Relaxed structures from a DFT study of interstitial Au in Al2SbAs (P-4m2)

They can include metastable forms and reference structures, such as a clean host or a free molecule. Learned potentials proposed many of the starting structures, and made any amorphous part.

A periodic cell (Al24As12AuSb12, net moment 1 μB), relaxed in HSE06:
49
Lattice="-4.1789 -8.3578 -5.9181 4.1789 -8.3578 5.9181 -8.3578 4.1789 5.9181" pbc="T T T"
As -6.319 -6.277 -2.935
As -2.072 -6.236 -2.872
Al -2.116 -12.517 -1.623
Al -6.269 -8.368 -1.583
Al -2.084 -8.357 -1.58
Al -6.209 -4.156 -1.646
Al -2.079 -4.117 -1.577
Sb -0.055 -12.525 0
Sb -8.341 -8.37 0.023
Sb -4.177 -8.354 0.002
Sb -8.231 -4.263 0.012
Sb -4.167 -4.191 0.009
Al -0.081 -14.618 1.616
Al -4.184 -10.456 1.566
Al -0.019 -10.435 1.575
Al -8.318 -6.313 1.645
Al -4.197 -6.279 1.608
Al -0.013 -6.263 1.575
Al -8.249 -2.088 1.649
Al -4.143 -2.095 1.586
Al 0.003 -2.111 1.609
As -6.267 -10.497 2.914
As -2.099 -10.427 2.939
As -2.09 -6.263 2.944
As -10.44 -6.243 2.949
As -6.25 -6.335 3.019
As -6.182 -2.125 3.005
As -2.075 -2.096 2.972
Al 2.025 -8.334 4.245
Al -6.258 -12.587 4.292
Al -2.078 -8.34 4.307
Al -6.246 -4.23 4.33
Al -2.095 -4.188 4.321
Al -6.239 -0.031 4.339
Al -6.258 -8.477 4.386
Sb -4.123 -8.365 5.944
Sb 0.001 -8.365 5.907
Sb 4.065 -8.425 5.891
Sb -8.345 -4.172 5.914
Sb -4.169 -4.206 5.93
Sb -0.006 -4.193 5.91
Sb -8.34 0.002 5.916
Au -6.25 -10.902 6.244
Al -4.171 -6.278 7.526
Al -0.02 -6.283 7.5
Al -4.181 -2.113 7.495
As -6.283 -6.258 8.846
As -6.277 -2.062 8.846
As -2.086 -6.329 8.884

A periodic cell (Al24As12AuSb12, charge +3), relaxed in HSE06:
49
Lattice="-4.1789 -8.3578 -5.9181 4.1789 -8.3578 5.9181 -8.3578 4.1789 5.9181" pbc="T T T"
Al -4.196 -6.283 -4.097
As -2.058 -10.481 -2.854
As -6.342 -6.272 -2.901
As -2.07 -6.277 -2.756
Al -2.074 -12.636 -1.597
Al -6.266 -8.38 -1.571
Al -6.246 -4.131 -1.611
Al -2.076 -8.421 -1.481
Al -2.105 -4.149 -1.464
Sb -8.424 -4.168 -0.061
Sb -4.196 -8.362 0.017
Sb -12.475 -4.197 0.018
Sb -4.226 -4.187 0.051
Sb 0.015 -4.169 0.062
Al -4.143 -10.477 1.524
Al -8.432 -6.285 1.626
Al -4.173 -6.291 1.596
Al -0.007 -6.296 1.646
Al -4.152 -2.093 1.601
Al 0.093 -10.451 1.683
Al 0.051 -2.122 1.728
Al -8.345 -2.08 1.769
As -6.28 -10.49 2.805
As -2.067 -10.479 2.898
As -6.303 -6.226 2.883
As -2.104 -6.307 2.973
As -6.229 -2.094 2.986
As -2.085 -2.093 2.979
As 2.127 -10.458 3.067
Al -6.303 -12.611 4.139
Al -6.302 -8.35 4.126
Al -2.037 -8.428 4.28
Al 2.092 -8.317 4.346
Al -6.279 -4.198 4.311
Al -2.05 -4.213 4.304
Al -6.304 -0.01 4.331
Sb -4.23 -8.375 5.819
Sb -8.3 -8.4 5.929
Sb 0.007 -8.389 5.921
Sb -4.169 -4.247 5.856
Sb 0.028 -4.215 5.899
Sb -4.204 0.015 5.885
Au -6.265 -10.462 5.997
Sb -8.313 -4.214 5.954
Al -4.22 -2.126 7.44
Al -4.245 -6.288 7.54
Al -0.009 -6.292 7.474
As -2.115 -6.363 8.794
As -6.245 -2.127 8.855

A periodic cell (Al24As12AuSb12, charge +2, net moment 1 μB), relaxed in HSE06:
49
Lattice="-4.1789 -8.3578 -5.9181 4.1789 -8.3578 5.9181 -8.3578 4.1789 5.9181" pbc="T T T"
Al -4.206 -6.301 -4.156
As -2.07 -10.48 -2.885
As -6.329 -6.276 -2.906
As -2.069 -6.282 -2.803
Al -2.08 -12.619 -1.604
Al -6.269 -8.381 -1.574
Al -6.257 -4.145 -1.606
Al -2.075 -8.415 -1.51
Al -2.1 -4.162 -1.497
Sb -4.19 -8.365 0.014
Sb -8.393 -4.175 -0.022
Sb -4.215 -4.188 0.038
Sb 0.01 -4.188 0.049
Sb 0.007 -0.042 0.024
Al -4.147 -10.474 1.541
Al -8.413 -6.287 1.618
Al -4.174 -6.287 1.594
Al -0.005 -6.3 1.621
Al -4.16 -2.098 1.601
Al 0.068 -10.462 1.655
Al -8.325 -2.076 1.722
Al 0.032 -2.132 1.687
As -6.277 -10.485 2.839
As -2.073 -10.471 2.921
As -6.291 -6.244 2.91
As 2.116 -10.466 3.032
As -2.095 -6.296 2.964
As -6.228 -2.098 2.997
As -2.086 -2.099 2.977
Al -6.306 -12.597 4.201
Al -6.271 -8.355 4.189
Al -2.047 -8.402 4.286
Al 2.077 -8.342 4.333
Al -6.271 -4.202 4.325
Al -2.063 -4.207 4.311
Al -6.292 -0.009 4.338
Sb -8.327 -8.393 5.932
Sb -4.179 -8.361 5.87
Sb 0.001 -8.383 5.925
Sb -4.166 -4.223 5.882
Sb 0.023 -4.21 5.905
Sb -4.196 0.011 5.901
Au -6.275 -10.465 5.981
Sb -8.324 -4.218 5.95
Al -4.223 -6.273 7.529
Al -0.008 -6.288 7.485
Al -4.213 -2.113 7.452
As -2.107 -6.337 8.826
As -6.252 -2.128 8.859

A periodic cell (Al24As12AuSb12, charge +1), relaxed in DD-RSH-CAM:
49
Lattice="-4.1789 -8.3578 -5.9181 4.1789 -8.3578 5.9181 -8.3578 4.1789 5.9181" pbc="T T T"
As -6.334 -6.272 -2.916
As -2.088 -6.207 -2.851
Al -6.181 -4.113 -1.696
Al -2.108 -12.496 -1.622
Al -6.269 -8.373 -1.577
Al -2.096 -8.354 -1.572
Al -2.103 -4.042 -1.585
Sb -0.028 -12.543 -0.015
Sb -8.34 -8.375 0.028
Sb -4.185 -8.362 0.007
Sb -8.168 -4.261 0.006
Sb -4.181 -4.183 0.004
Au -10.451 -2.974 0.633
Al -0.019 -10.437 1.546
Al -0.142 -14.606 1.615
Al -4.198 -10.456 1.578
Al -8.323 -6.316 1.642
Al -4.184 -6.282 1.597
Al -0.037 -6.259 1.56
Al -4.149 -2.09 1.582
Al -0.011 -2.118 1.607
Al -8.219 -2.07 1.67
As -2.094 -10.4 2.915
As -10.446 -6.224 2.939
As -6.264 -10.488 2.966
As -6.243 -6.316 3
As -2.096 -6.257 2.952
As -6.178 -2.118 3.026
As -2.085 -2.092 2.971
Al 1.973 -8.271 4.193
Al -6.259 -12.605 4.285
Al -2.092 -8.336 4.312
Al -6.237 -4.226 4.348
Al -2.088 -4.18 4.319
Al -6.248 -8.413 4.355
Al -6.244 -0.02 4.358
Sb -4.146 -8.377 5.95
Sb -0.009 -8.357 5.909
Sb 3.994 -8.441 5.865
Sb -8.348 -4.17 5.899
Sb -4.153 -4.198 5.935
Sb 0.002 -4.178 5.909
Sb -8.365 0.004 5.9
Al -4.174 -6.272 7.518
Al -0.017 -6.266 7.489
Al -4.17 -2.109 7.51
As -6.293 -6.211 8.829
As -6.291 -2.015 8.815
As -2.083 -6.323 8.879

A periodic cell (Al24As12AuSb12, net moment 1 μB), relaxed in DD-RSH-CAM:
49
Lattice="-4.1789 -8.3578 -5.9181 4.1789 -8.3578 5.9181 -8.3578 4.1789 5.9181" pbc="T T T"
As -6.333 -6.278 -2.923
As -2.077 -6.251 -2.882
Al -2.118 -12.541 -1.62
Al -6.28 -8.372 -1.579
Al -2.086 -8.369 -1.578
Al -6.238 -4.165 -1.617
Al -2.086 -4.142 -1.569
Sb -0.06 -12.523 0.009
Sb -8.353 -8.365 0.026
Sb -4.182 -8.358 0.001
Sb -8.278 -4.236 0.023
Sb -4.177 -4.191 0.015
Sb -0.085 -0.05 -0.008
Al -0.084 -14.626 1.642
Al -4.178 -10.461 1.566
Al -0.017 -10.434 1.59
Al -8.334 -6.302 1.64
Al -4.198 -6.28 1.608
Al -0.013 -6.268 1.581
Al -4.145 -2.098 1.593
Al 0.005 -2.112 1.611
Al -8.26 -2.088 1.661
As -6.27 -10.498 2.904
As 2.073 -10.45 2.945
As -2.092 -6.268 2.948
As -2.101 -10.441 2.95
As -10.444 -6.263 2.962
As -6.259 -6.316 3.007
As -6.186 -2.124 3.009
As -2.074 -2.099 2.975
Al -6.268 -12.586 4.3
Al 2.043 -8.352 4.275
Al -2.072 -8.349 4.304
Al -6.25 -4.226 4.334
Al -2.097 -4.191 4.324
Al -6.248 -0.032 4.341
Al -6.259 -8.458 4.365
Sb -4.116 -8.352 5.944
Sb 0 -8.372 5.912
Sb -8.348 -4.177 5.918
Sb -4.174 -4.206 5.932
Sb -0.008 -4.201 5.914
Sb -8.345 -0.002 5.922
Au -6.263 -10.666 6.118
Al -4.181 -6.273 7.535
Al -0.03 -6.289 7.506
Al -4.191 -2.11 7.494
As -2.096 -6.33 8.887
As -6.278 -2.086 8.856

A periodic cell (Al24As12AuSb12, charge -1), relaxed in DD-RSH-CAM:
49
Lattice="-4.1789 -8.3578 -5.9181 4.1789 -8.3578 5.9181 -8.3578 4.1789 5.9181" pbc="T T T"
As -6.368 -6.193 -2.975
Au -4.147 -8.37 -2.944
Al -2.061 -12.569 -1.6
Al -6.25 -8.338 -1.574
Al -6.316 -4.162 -1.585
Al -2.09 -4.163 -1.59
Al -2.062 -8.365 -1.543
Sb -4.169 -12.501 -0.022
Sb 0.004 -12.546 0.005
Sb -8.386 -4.171 0.029
Sb -4.2 -4.206 -0.03
Sb -0.009 -4.183 0
Sb -4.153 -8.325 0.15
Al -0.022 -14.659 1.555
Al -4.166 -10.452 1.628
Al -0.022 -10.464 1.578
Al -8.314 -6.289 1.59
Al 0.007 -6.258 1.575
Al -8.344 -2.06 1.595
Al -4.212 -2.126 1.562
Al -0.005 -2.086 1.561
Al -4.141 -6.223 1.656
As 2.053 -10.47 2.939
As -2.171 -2.135 2.948
As -6.271 -10.441 2.959
As -2.081 -10.437 2.988
As -10.36 -6.338 2.962
As -6.245 -6.257 2.982
As -2.043 -6.255 2.987
As -6.267 -2.093 2.952
As -10.389 -2.041 2.966
Al 2.043 -8.369 4.249
Al -6.259 -12.549 4.29
Al -6.267 -8.353 4.329
Al -2.07 -8.345 4.325
Al -6.242 -4.169 4.336
Al -2.092 -4.174 4.33
Al -6.285 -0.005 4.315
Sb -4.165 -8.353 5.899
Sb 0.01 -8.363 5.922
Sb -8.314 -4.183 5.938
Sb -4.161 -4.184 5.94
Sb -4.187 0.004 5.899
Al -4.214 -6.28 7.508
Al -0.05 -6.24 7.469
Al -4.175 -2.076 7.497
As -2.115 -6.284 8.851
As -6.266 -2.087 8.851
Sb -4.214 -4.205 11.684

A periodic cell (Al24As12AuSb12, net moment 1 μB), relaxed in DD-RSH-CAM with forces of up to 0.14 eV/Å left:
49
Lattice="-4.1789 -8.3578 -5.9181 4.1789 -8.3578 5.9181 -8.3578 4.1789 5.9181" pbc="T T T"
As -6.325 -6.277 -2.933
As -2.073 -6.236 -2.875
Al -2.115 -12.517 -1.624
Al -6.27 -8.368 -1.583
Al -2.084 -8.356 -1.582
Al -6.208 -4.155 -1.648
Al -2.079 -4.118 -1.578
Sb -0.052 -12.528 0
Sb -8.34 -8.371 0.025
Sb -4.177 -8.355 0.002
Sb -8.231 -4.26 0.012
Sb -4.167 -4.191 0.009
Al -0.085 -14.62 1.623
Al -4.185 -10.456 1.569
Al -0.019 -10.436 1.576
Al -8.319 -6.311 1.644
Al -4.196 -6.278 1.607
Al -0.014 -6.263 1.577
Al -4.14 -2.094 1.586
Al 0.004 -2.111 1.61
Al -8.246 -2.09 1.655
As -6.266 -10.498 2.922
As -2.099 -10.427 2.939
As -2.091 -6.264 2.946
As -10.439 -6.243 2.95
As -6.25 -6.327 3.015
As -6.176 -2.126 3.006
As -2.073 -2.096 2.972
Al 2.024 -8.334 4.243
Al -6.258 -12.596 4.289
Al -2.078 -8.341 4.306
Al -6.245 -4.228 4.331
Al -2.095 -4.188 4.32
Al -6.238 -0.034 4.34
Al -6.258 -8.466 4.377
Sb -4.126 -8.368 5.943
Sb 0 -8.366 5.906
Sb 4.065 -8.424 5.89
Sb -8.345 -4.172 5.914
Sb -4.168 -4.207 5.932
Sb -0.006 -4.192 5.911
Sb -8.34 0.001 5.916
Au -6.25 -10.892 6.236
Al -4.173 -6.28 7.527
Al -0.022 -6.284 7.499
Al -4.18 -2.114 7.499
As -6.284 -6.258 8.846
As -6.277 -2.062 8.846
As -2.087 -6.336 8.882

A periodic cell (Al24As12AuSb12, charge +3), relaxed in DD-RSH-CAM:
49
Lattice="-4.1789 -8.3578 -5.9181 4.1789 -8.3578 5.9181 -8.3578 4.1789 5.9181" pbc="T T T"
Al -4.202 -6.284 -4.102
As -2.059 -10.48 -2.856
As -6.344 -6.273 -2.902
As -2.07 -6.278 -2.765
Al -2.075 -12.633 -1.597
Al -6.267 -8.38 -1.572
Al -6.245 -4.133 -1.61
Al -2.075 -8.419 -1.486
Al -2.104 -4.152 -1.469
Sb -8.415 -4.173 -0.063
Sb -4.196 -8.363 0.016
Sb -12.486 -4.205 0.017
Sb -4.223 -4.186 0.049
Sb 0.016 -4.171 0.059
Al -4.145 -10.477 1.53
Al -8.43 -6.283 1.626
Al -4.172 -6.29 1.598
Al -0.004 -6.295 1.649
Al -4.151 -2.093 1.603
Al 0.09 -10.452 1.685
Al 0.048 -2.122 1.729
Al -8.339 -2.08 1.763
As -6.28 -10.49 2.815
As -2.068 -10.477 2.901
As -6.302 -6.225 2.883
As -2.103 -6.306 2.971
As -6.227 -2.094 2.986
As -2.086 -2.095 2.981
As 2.126 -10.46 3.065
Al -6.305 -12.616 4.146
Al -6.3 -8.345 4.133
Al -2.036 -8.424 4.28
Al 2.091 -8.322 4.346
Al -6.279 -4.197 4.308
Al -2.051 -4.214 4.304
Al -6.303 -0.01 4.329
Sb -4.219 -8.369 5.818
Sb -8.308 -8.393 5.927
Sb 0.007 -8.39 5.92
Sb -4.17 -4.245 5.855
Sb 0.026 -4.214 5.898
Sb -4.205 0.013 5.884
Au -6.265 -10.463 5.995
Sb -8.313 -4.213 5.952
Al -4.219 -2.126 7.447
Al -4.243 -6.288 7.54
Al -0.009 -6.292 7.475
As -2.114 -6.363 8.794
As -6.245 -2.128 8.86

A periodic cell (Al24As12AuSb12, charge +2, net moment 1 μB), relaxed in DD-RSH-CAM:
49
Lattice="-4.1789 -8.3578 -5.9181 4.1789 -8.3578 5.9181 -8.3578 4.1789 5.9181" pbc="T T T"
Al -4.212 -6.3 -4.16
As -2.07 -10.479 -2.887
As -6.331 -6.277 -2.906
As -2.069 -6.283 -2.81
Al -2.082 -12.617 -1.604
Al -6.269 -8.381 -1.575
Al -6.255 -4.147 -1.606
Al -2.075 -8.414 -1.514
Al -2.1 -4.164 -1.501
Sb -4.189 -8.365 0.014
Sb -8.385 -4.181 -0.023
Sb -4.213 -4.187 0.037
Sb 0.01 -4.189 0.047
Sb 0 -0.047 0.024
Al -4.149 -10.474 1.545
Al -8.412 -6.287 1.618
Al -4.173 -6.287 1.594
Al -0.004 -6.299 1.624
Al -4.159 -2.097 1.602
Al 0.064 -10.461 1.657
Al -8.32 -2.077 1.718
Al 0.03 -2.132 1.688
As -6.276 -10.484 2.848
As -2.075 -10.47 2.923
As -6.29 -6.242 2.908
As 2.115 -10.468 3.031
As -2.095 -6.295 2.963
As -6.225 -2.098 2.997
As -2.087 -2.1 2.978
Al -6.305 -12.604 4.205
Al -6.271 -8.348 4.193
Al -2.046 -8.4 4.286
Al 2.076 -8.345 4.333
Al -6.27 -4.201 4.323
Al -2.063 -4.207 4.31
Al -6.292 -0.01 4.336
Sb -8.335 -8.386 5.931
Sb -4.172 -8.357 5.87
Sb 0 -8.384 5.924
Sb -8.324 -4.217 5.949
Sb -4.166 -4.221 5.881
Sb 0.021 -4.209 5.905
Sb -4.196 0.009 5.901
Au -6.275 -10.465 5.979
Al -4.222 -6.273 7.53
Al -0.008 -6.288 7.485
Al -4.211 -2.113 7.458
As -2.106 -6.339 8.824
As -6.252 -2.128 8.862

A periodic cell (Al24As12AuSb12, net moment 1 μB), relaxed in HSE06 with forces of up to 0.13 eV/Å left:
49
Lattice="-4.1789 -8.3578 -5.9181 4.1789 -8.3578 5.9181 -8.3578 4.1789 5.9181" pbc="T T T"
As -6.268 -6.259 -2.946
Al -2.096 -8.29 -1.651
Al -2.108 -12.608 -1.643
Al -6.304 -8.364 -1.616
Al -6.272 -4.183 -1.561
Al -2.105 -4.147 -1.618
Au -2.28 -10.444 -0.18
Sb -4.242 -8.299 0.008
Sb -8.376 -4.173 0.003
Sb -4.173 -4.177 0.009
Sb -0.027 -4.18 -0.014
Al -0.014 -14.634 1.581
Al -4.2 -10.45 1.634
Al -0.058 -10.435 1.563
Al -8.337 -6.268 1.57
Al -0.018 -6.253 1.583
Al -4.176 -6.239 1.622
Al -8.357 -2.079 1.578
Al -4.188 -2.087 1.584
Al -0.03 -2.091 1.558
As -10.456 -6.277 2.876
As -6.272 -2.079 2.948
As -10.457 -2.036 2.926
As -6.309 -10.452 2.964
As -2.093 -10.44 3.036
As -6.272 -6.262 2.963
As -2.086 -6.277 2.961
As -2.097 -2.095 2.951
Al -6.284 -12.541 4.321
Al -6.258 -8.359 4.308
Al 2.078 -8.383 4.308
Al -6.258 -4.163 4.305
Al -2.113 -4.183 4.299
Al -6.292 -0.002 4.325
Al -2.081 -8.342 4.355
Sb -8.344 -8.389 5.898
Sb -4.182 -8.351 5.92
Sb 0.012 -8.356 5.931
Sb 4.166 -8.354 5.905
Sb -4.182 -4.187 5.907
Sb -0.066 -4.243 5.933
Sb -8.339 -4.134 5.893
Sb -4.198 -0.003 5.912
Al -4.19 -6.267 7.51
Al -0.008 -6.301 7.547
Al -4.195 -2.099 7.489
As -6.285 -6.263 8.848
As -6.285 -2.143 8.845
As -2.105 -6.275 8.886

A periodic cell (Al24As12AuSb12, net moment 1 μB), relaxed in DD-RSH-CAM with forces of up to 0.17 eV/Å left:
49
Lattice="-4.1789 -8.3578 -5.9181 4.1789 -8.3578 5.9181 -8.3578 4.1789 5.9181" pbc="T T T"
As -6.269 -6.259 -2.948
Al -2.1 -8.288 -1.657
Al -2.111 -12.61 -1.649
Al -6.304 -8.364 -1.617
Al -6.273 -4.183 -1.566
Al -2.104 -4.148 -1.616
Au -2.261 -10.444 -0.162
Sb -4.242 -8.302 0.008
Sb -8.375 -4.171 0.003
Sb -4.174 -4.177 0.007
Sb -0.026 -4.181 -0.011
Al -0.015 -14.631 1.583
Al -4.212 -10.449 1.638
Al -0.036 -10.435 1.578
Al -8.341 -6.267 1.571
Al -0.021 -6.255 1.583
Al -4.179 -6.239 1.62
Al -8.357 -2.078 1.578
Al -4.189 -2.087 1.585
Al -0.03 -2.091 1.56
As -10.458 -6.277 2.882
As -6.273 -2.079 2.948
As -10.456 -2.032 2.925
As -6.316 -10.452 2.968
As -2.092 -10.441 3.027
As -6.274 -6.262 2.961
As -2.088 -6.276 2.959
As -2.098 -2.095 2.95
Al -6.286 -12.542 4.321
Al -6.261 -8.357 4.306
Al 2.08 -8.383 4.31
Al -2.081 -8.342 4.348
Al -6.259 -4.164 4.303
Al -2.114 -4.183 4.297
Al -6.293 -0.002 4.324
Sb -8.347 -8.384 5.899
Sb -4.182 -8.352 5.916
Sb 0.01 -8.357 5.929
Sb 4.167 -8.353 5.908
Sb -4.182 -4.187 5.905
Sb -0.065 -4.239 5.932
Sb -8.342 -4.138 5.893
Sb -4.199 -0.003 5.912
Al -4.183 -6.268 7.508
Al -0.008 -6.3 7.545
Al -4.199 -2.101 7.488
As -6.288 -2.147 8.845
As -6.271 -6.263 8.854
As -2.103 -6.276 8.886

A periodic cell (Al24As12AuSb12, atomic moments summing to 0.4 μB), relaxed in r2SCAN+rVV10 with forces of up to 0.14 eV/Å left:
49
Lattice="-4.1789 -8.3578 -5.9181 4.1789 -8.3578 5.9181 -8.3578 4.1789 5.9181" pbc="T T T"
As -6.269 -6.257 -2.944
Al -2.11 -12.597 -1.64
Al -6.302 -8.365 -1.622
Al -2.095 -8.304 -1.648
Al -6.272 -4.183 -1.558
Al -2.107 -4.147 -1.628
Au -2.281 -10.444 -0.181
Sb -4.245 -8.294 0.01
Sb -8.378 -4.169 0.003
Sb -4.169 -4.182 0.012
Sb -0.03 -4.18 -0.018
Al -0.016 -14.639 1.586
Al -4.183 -10.45 1.633
Al -0.077 -10.432 1.556
Al -8.334 -6.266 1.57
Al -4.173 -6.24 1.633
Al -0.012 -6.247 1.589
Al -8.362 -2.081 1.588
Al -4.187 -2.088 1.588
Al -0.032 -2.09 1.555
As 2.06 -10.44 2.925
As -10.456 -6.279 2.862
As -6.272 -2.078 2.946
As -10.462 -2.046 2.932
As -6.297 -10.451 2.958
As -6.273 -6.263 2.965
As -2.081 -6.279 2.963
As -2.095 -2.097 2.951
As -2.09 -10.439 3.051
Al -6.284 -12.54 4.313
Al -6.254 -8.361 4.302
Al 2.076 -8.381 4.299
Al -6.255 -4.162 4.299
Al -2.112 -4.184 4.297
Al -6.293 -0.004 4.32
Al -2.083 -8.34 4.357
Sb -8.339 -8.394 5.897
Sb -4.184 -8.352 5.925
Sb 0.012 -8.357 5.931
Sb 4.165 -8.354 5.899
Sb -0.07 -4.251 5.938
Sb -4.181 -4.187 5.907
Sb -8.332 -4.125 5.891
Sb -4.197 -0.002 5.909
Al -4.198 -6.268 7.518
Al -4.19 -2.095 7.494
Al -0.01 -6.305 7.555
As -2.109 -6.276 8.887
As -6.281 -2.133 8.85
